First-principles data

At the HSE06 level, NbTi2Mo5 [I4/mmm] shows a theoretical band-gap energy of 0.00 eV.